We ran RPBE//rev-vdW-DF2 on cleavage of SiH3Cl* into SiH3* + Cl* on a TaSi2(10-12) slab terminated by Si and pre-covered by 7.9 CH3 per nm² (1.53 nm² cell) (remark: the surface itself rearranges; an adsorbed state may be short-lived; it may split as it lands; the layer has a lower arrangement that the search missed; the barrier may be far too high, as the path may not begin at the reactant's lowest pose; the saddle has no imaginary mode on a rigid slab; further bonds break past the saddle; the reactant is unbound in this method, so this means little) and found that its barrier height from the adsorbed reactant to the transition state is 1.05 eV.
When the F_O defect in a-Ga-Zn-O (Ga/Zn = 1/2) (at an O site originally bonded to Zn at 1.95 Å, Zn at 1.97 Å, Zn at 2.00 Å, Zn at 2.02 Å, Fermi level at the conduction band minimum, against ½F2 and ½O2) is calculated with DD-PBE0 (remark: a learned potential made the glass; not checked against measurements; one site in one model; includes a lasting rearrangement of the glass), the charged-state formation energy (q = +1) is -0.80 eV.
When Zn2SnO4 (P4122) with 6.25% Mo substitution for Zn (1.5×10²¹ cm⁻³) (periodic array of neutral dopants, site beside 6 O, at the undoped r2SCAN lattice, no spin-orbit coupling) is calculated with DFT (r2SCAN) (remark: not checked against measurements), the Mo share of the CB edge is 4.8 % and the E_c(minority spin) − E_c(majority spin) is 0.008 eV.
When a Ga dangling bond backed by two As atoms and one O atom near the Al2O3 interface with the cation-terminated (001) face of In0.5Ga0.5As (0.5 Å into the In0.5Ga0.5As from interface 1, the upper cation-terminated (001) face of In0.5Ga0.5As against Al2O3, total charge 0, reaction: Ga• + HF → Ga-F + H) is calculated with LC-ωPBE (remark: one path at one site in one model; the released atom ends up bonded, not free; an end point may not be fully relaxed; the path dips below its start; the reactants have a lower arrangement; not checked against measurements), the initial-state energy relative to the isolated neutral dangling bond and gas-phase HF is -0.28 eV.
When an N atom (in C9H17N2Zr; bonded to 2 C and Zr) of the adsorbed product of the step O-H* + ZrCp(NMe2)3 → O-Zr(C5H5)(NMe2)2* + HNMe2 on hydroxylated bixbyite In2O3(111) surface with 3.4 bridging OH groups per nm² (coverage 0.56 per nm²) is calculated with r2SCAN on r2SCAN+rVV10 geometries (remark: the product may have lower forms), the Q_Bader of N (ground state) is -1.28 e, the Bader charge on N in the core-hole state, including the charge of the hole is -1.20 e and the Bader electrons gained by the adsorbate upon core-hole creation (overestimates the charge transfer) is 0.23.
When wurtzite CdS (P63mc) with In on 2.78% of the Cd sites (5.5×10²⁰ cm⁻³) (periodic array of neutral dopants, at the undoped r2SCAN+rVV10 lattice, no spin-orbit coupling) is calculated with DFT (r2SCAN) (remark: the same calculation in HSE06 missed its lab check), the Fermi level position above the VBM is 2.495 eV, the doping-induced increase in optical bandgap is 0.980 eV, the electron effective mass from the plasma frequency is 0.391 m₀ and the Drude plasma frequency is 1.40 eV.
We ran r2SCAN ΔSCF on an O atom (of a hydroxyl; neighbours Ga at 2.05 Å (which has 6 O), Ga at 2.12 Å (5 O), In at 2.25 Å (5 O); H at 0.972 Å; 0.97 Å from the defect) at an O vacancy holding two H (charge +2; as one H on metal and a hydroxyl; the missing O was bonded to 2 In and 2 Ga; nearest metals Ga at 1.9 Å, Ga at 2.4 Å, In at 2.5 Å, In at 3.0 Å and In at 3.4 Å) in amorphous mixed oxide of indium, gallium and zinc in the atomic proportions 2:3:1 (remark: a learned potential made the glass; without the cell's charged background, about 0.2 eV higher per unit of positive charge) and found that its O 1s core-level shift (CLS) from the mean O binding energy in the pristine film is 1.47 eV.
When the aqueous cleavage of the Si-B bond of SiF3-BH3⁻ (a cluster model of boron-doped silicon) by HF (3 further explicit waters, etchant at 1 mol/L, associative path) is calculated with r2SCAN-D4/SMD//B3LYP-D4 (remark: this method missed its lab check; the change with temperature is unreliable), the log10(k_Eyring/s⁻¹) per bond at 80 °C with 1 mol/L etchant is -4.5.
We ran RPBE//r2SCAN+rVV10 on the reaction Sc* + CH3CN(g) → Sc(CH3CN)* at a top Sc atom (originally bonded to 5 F) on five-coordinate site of ScF3(100) (1.62 nm² cell) (remark: not checked against measurements; includes a rearrangement of the surface) and found that its reaction energy for uptake of the ligand is -0.88 eV.
We ran r2SCAN on r2SCAN+rVV10 geometries on a freestanding ZrO2 membrane with (101) faces and 6 cation layers, derived from the tetragonal P42/nmc polymorph (indexed on a 3.6 × 3.6 × 5.2 Å cell, bare, doped with 2 Nd for Zr and 1 O vacancy per 45 Å² cell, dopants in the second cation layer) (remark: the same calculation in r2SCAN+rVV10 missed its lab check; the doped film is only metastable with the dopants in the middle; includes a rearrangement of a face with the dopants in the middle) and found that its E_seg (vs. film center, < 0 favorable) is -0.457 eV per Nd.
We ran rev-vdW-DF2 on Ir(cod)Cp adsorbed on Ir(211) precovered with 7.7 O per nm² (1.82 nm² cell, cod: 1,5-cyclooctadiene) (remark: this method missed its lab check on clean surfaces) and found that its formation energy (against Ir(cod)Cp(g)) is -1.97 eV.
When the etch step *Sr + *OH + HF(g) + HF(g) → *Sr-F + HF(g) + H2O(g) (HF turning OH into H2O, with a second HF as the proton's relay, with its F going to Sr) on SrO-terminated tetragonal SrTiO3(001), hydroxylated with 3.3 μ2-OH (Sr–OH–Sr) and 3.3 lattice OH nm⁻² (1.21 nm² cell) is calculated with r2SCAN+rVV10 (remark: not checked against measurements; a better way to the gas may need less; no saddle was found; other bonds change too; the surface is metastable, as it has a lower form), the overall activation energy with desorption included, taken as the largest climb from any state to a later one is 2.97 eV.
When a wurtzite Ga0.67Sc0.33N(0001) film sandwiched between Al-terminated IrAl(001) electrodes under short-circuit conditions (8 cation planes thick, ordered alloy with zigzag chains of the rarer cation, CsCl-type IrAl strained to fit the film, abrupt single-domain model) is calculated with RPBE on r2SCAN+rVV10 geometries (remark: the same calculation in r2SCAN+rVV10 missed its lab check; includes any change in the interface's bonding), the switching-induced shift of the electron injection barrier (P away from minus toward the electrode) is -1.16 eV.
We ran DFT (r2SCAN) on a Ga atom (bonded to 4 O; 3.62 Å from the defect) at an O vacancy holding one H (charge -1; as H on metal; the missing O was bonded to 4 Ga; nearest metals Ga at 1.4 Å, Ga at 1.8 Å, Ga at 2.3 Å, Ga at 2.5 Å and Ga at 3.3 Å) in amorphous oxide of In and Ga in the atomic ratio 1:5 (remark: such values missed their lab check; a learned potential made the glass; it may ionize in a larger cell; metals trap two of the electrons, and in HSE06 such forms are almost never as stable as charge +1) and found that its gallium-71 quadrupolar coupling C_Q is -21.3 MHz and its quadrupolar asymmetry parameter η_Q is 0.64.
We ran r2SCAN+rVV10//rev-vdW-DF2 on the reaction Rh(C2H4)2(acac)* → Rh(CH3C(O)CHC(CH2)O)(C2H4)2* + H* on Rh(111) precovered with 15.9 Si per nm² (1.57 nm² cell, acac: acetylacetonate) (remark: the same calculation in rev-vdW-DF2 missed its lab check on clean surfaces' barriers; the slab's lower magnetic state isn't used; it binds differently on the clean surface; the clean surface's cell may differ in width) and found that its transition-state destabilisation relative to the clean surface, both energies referenced to the gas (positive = less stable) is 3.52 eV.
When the gas-phase adduct of Al(C2H5)2(NH2) with NH3 preceding protonolysis to Al(C2H5)(NH2)2 and C2H6 (singlet) is calculated with PW6B95-D3(BJ)//ωB97X-D3(BJ) (remark: not checked against measurements), the enthalpy at 298 K with respect to the infinitely separated reactants is -81.6 kJ/mol.
We ran ωB97M-V/SMD//B3LYP-D4 with no outer waters on the aqueous conversion of [CuI2(H2O)]⁻ (distorted trigonal planar, singlet) to [CuI2(H2O)2]⁻ (tetrahedral, singlet) (balanced by liquid water) (remark: not checked against measurements) and found that its standard Gibbs free energy change at 25 °C is 13.5 kJ/mol.
When a Ga atom (bonded to 5 O; to 4 O without the defect; 2.27 Å from the defect) at interstitial H (charge -1; as a hydroxyl; nearest metals Ga at 2.3 Å, Zn at 2.4 Å, Ga at 2.6 Å, Ga at 3.1 Å and Zn at 3.2 Å) in amorphous oxide of Ga and Zn in the atomic ratio 5:1 is calculated with LAK on r2SCAN geometries (remark: such values missed their lab check; a learned potential made the glass; metals trap two of the electrons), the gallium-71 quadrupolar coupling C_Q is 9.2 MHz.
We ran rev-vdW-DF2 on Ir in place of one Si atom 0.5 Å below the Si/Ti-terminated C54-TiSi2(131) surface (axes a < b < c, Ir relaxes off the site) (remark: this method missed its lab check on pure metals; metastable, as a structure with a displaced host atom lies lower) and found that its substitution energy of Ir for Si relative to bulk Ir and bulk Si is -0.13 eV and its segregation energy E_seg with respect to the same type of site at a depth of 4.6 Å (negative if this site is favoured) is -1.13 eV.
When SrF2 in Fm-3m (fluorite-type structure, in shear on (001) along [110], other stresses relaxed) is calculated with DFT (r2SCAN) (remark: past the first instability in r2SCAN), the volume strain ε_V under 24.5% applied shear strain is 1.4 %, the volume strain ε_V under 28% applied shear strain is 2.0 % and the volume strain ε_V under 31.5% applied shear strain is 2.8 %.
We ran binary-encounter-Bethe (BEB) theory on G0W0 levels//ωB97X-D3(BJ) on gaseous ZnCl(Me-amd) (name: chloro(N,N'-dimethylacetamidinato)zinc) (remark: not checked against measurements) and found that its total ionisation cross section σ_ion for 10 eV electrons is 0.268 Å², its total ionisation cross section σ_ion for 12 eV electrons is 1.03 Å², its total ionisation cross section σ_ion for 15 eV electrons is 3.08 Å², its total ionisation cross section σ_ion for 20 eV electrons is 7.39 Å², its total ionisation cross section σ_ion for 30 eV electrons is 13.7 Å² and its total ionisation cross section σ_ion for 50 eV electrons is 19.4 Å².
When the reaction AlH(CH3)2* → AlH(CH3)* + CH3* on Al-terminated γ-TiAl(110) precovered with 8.8 Cl per nm² (1.37 nm² cell) is calculated with optB88-vdW//rev-vdW-DF2 (remark: the same calculation in rev-vdW-DF2 missed its lab check on clean surfaces' barriers; the layer has a lower arrangement that the search missed; the surface itself rearranges; counts from the reactant's rearranged layer; the top may be too high, as its layer is in a higher form than the reactant's; the search may have missed a lower arrangement of the layer; may include a further rebuilding of the surface; the layer is metastable), the transition-state energy relative to the gas-phase reactant is -0.80 eV.
When a substrate-free SnO2 film (tetragonal rutile, P42/mnm) with (110) orientation and 6 layers of cations (2×1 cell, bare, doped with 2 Ga for Sn and 1 O vacancy per 43 Å² cell, dopants in the second cation layer) is calculated with one-shot HSE06 on r2SCAN+rVV10 orbitals and geometries (remark: the same calculation in r2SCAN+rVV10 missed its lab check), the Ga segregation energy relative to the film centre, negative when favourable is 0.044 eV per Ga.
We ran PBEsol ΔSCF on HSE06 geometries on an O atom (bonded to 1 H at 1.01 Å and 2 Al at 1.75 to 1.85 Å; bonded to the added H; 2.3 Å into the amorphous Al2O3 from the interface) at an O vacancy with added 2 H (charge +4; 2.0 Å into the amorphous Al2O3 from the interface) in a stack of amorphous Al2O3 on amorphous SiO2 (remark: atoms' shifts narrowly missed their lab check; one small model of the interface; includes a wider rearrangement of the stack; an unsure alignment; atoms move off their sites; the passivant doesn't stay bonded at the defect) and found that its O 1s CLS vs. mean BE inside defect-free a-Al2O3 is 3.20 eV, its O 1s initial-state shift with respect to the average binding energy in the interior of the amorphous Al2O3 without the defect is 2.83 eV and its ΔBE(O 1s), final-state component, w.r.t. avg. BE inside defect-free a-Al2O3 is 0.37 eV.
When the reaction Ru(dmpd)2* + O* → Ru(CH3C(CH)CHC(CH2)CH3)(dmpd)* + OH* on Ru(10-15) precovered with 5.9 O per nm² (1.69 nm² cell, dmpd: 2,4-dimethylpentadienyl) is calculated with optB88-vdW//rev-vdW-DF2 (remark: the same calculation in rev-vdW-DF2 missed its lab check on clean surfaces' barriers; the layer rearranges into a higher form than its reference, and a lower one may exist; the search may have missed a lower arrangement of the layer), the barrier height from the separately adsorbed reactants is 1.75 eV.
We ran rev-vdW-DF2 on r2SCAN+rVV10 geometries on isolated Mg atom on substrate-free 1H-WSe2 single layer with two side-by-side through-thickness Se divacancies (remark: not checked against measurements; leaving the opening costs more) and found that its ΔE‡ for passage through the sheet from the most stable site is 1.74 eV.
We ran HISS + one-dimensional multiphonon theory with HSE06 coupling on silicon-site magnesium in 3C-SiC (net spin 3 μB at charge +1 and 2 μB at charge 0) (remark: the carrier changes its orbital on the way; from an extrapolated curve; other routes probably dominate; such values missed their lab check badly, and real capture can be far faster) and found that its electron capture cross-section σ_n at 300 K via direct multiphonon emission, defect charge q = +1 before capture is 2.5e-23 cm².
We ran r2SCAN-D4/SMD//B3LYP-D4 on the aqueous cleavage of the Si-C bond of Si(CH3)(OH)2-CH3 (a cluster model of a low-k organosilicate) by OH⁻ (3 further explicit waters, etchant at 1 mol/L, associative path) (remark: this method missed its lab check; B3LYP-D4 and ωB97M-V disagree, so the saddle may be misplaced) and found that its Gibbs energy of activation at 25 °C taken as the largest increase from the reactants or any preceding minimum is 136.9 kJ/mol and its log10(k_Eyring/s⁻¹) per bond at 25 °C with 1 mol/L etchant is -11.2.
When zirconium-site magnesium paired with oxygen-site nitrogen in monoclinic ZrO2 in P21/c (charge +3, at a 3-fold site of O, C1 symmetry, atom: the defect's N, with 2 O and 2 Zr as neighbours) is calculated with DFT (r2SCAN), the largest principal self-force constant with all other atoms frozen is 53.2 eV/Å², the self-force constant along the middle principal axis with the rest of the lattice frozen is 48.4 eV/Å² and the lowest eigenvalue of the single-atom Hessian (all other atoms frozen) is 5.81 eV/Å².
We ran LC-ωPBE-D3(BJ)/SMD//B3LYP-D4 on the reaction of H3PO4 with Ti(OH)3–OTi(OH)3 (model compound for TiO2) that cleaves the Ti–O linkage in aqueous solution (1 further explicit water, etchant at 1 mol/L, a path on which the metal first binds the new group) (remark: this method missed its lab check; rough, as its top isn't a saddle; B3LYP-D4 and ωB97M-V disagree, so the saddle may be misplaced; the metal has fewer neighbors than in many solids, so may react far more easily than its film; the metal may hold too few waters; ωB97M-V's barriers on metals are below measured ones; forms with a further bridge, which can be much lower, were left out) and found that its Gibbs energy of activation at 25 °C taken as the largest increase from the reactants or any preceding minimum is 47.2 kJ/mol and its log10(k_Eyring/s⁻¹) per bond at 25 °C with 1 mol/L etchant is 4.5.
When a free-standing 0.83 nm thick (110) film of HfSi2 in Cmcm (14 atomic layers, both faces Si-terminated and cut 0.38 Å above the next Si layer, 300 K, current along [001]) is calculated with RPBE on rescaled r2SCAN geometries (remark: not checked against measurements), the width-normalized ballistic conductance at ΔE_F = -0.2 eV is 5.97 G₀/nm, the width-normalized ballistic conductance at ΔE_F = -0.1 eV is 5.49 G₀/nm, the width-normalized ballistic conductance at ΔE_F = +0.1 eV is 4.47 G₀/nm and the width-normalized ballistic conductance at ΔE_F = +0.2 eV is 4.48 G₀/nm.
We ran G0W0@ωB97X-D3(BJ)//ωB97X-D3(BJ) on gaseous CH3CHF2 (name: 1,1-difluoroethane) and found that its binding energy of the occupied level numbered 7 from the HOMO, degenerate sets counted once is 17.7 eV, its binding energy of the occupied level numbered 8 from the HOMO, degenerate sets counted once is 18.8 eV and its binding energy of the occupied level numbered 9 from the HOMO, degenerate sets counted once is 19.1 eV.